Simulation summary

compound & space group & functional & result \\
\hline
Y-Zn compound YZn$_2$ & Imma, orthorhombic & HSE06 & polycrystalline shear wave velocity 2.735 km/s; Θ$_D$ (elastic) 330.4 K \\
Cd4Hg2S3TeSe2 & Cm & WC & calculated E$_g$ 0.00 eV \\